Calculated properties

| Compound | Space group | Functional | Volume per atom [Å³ per atom] |
|---|---|---|---|
| ZrPbTeSe₆ | #8 | PBEsol | 25.5 |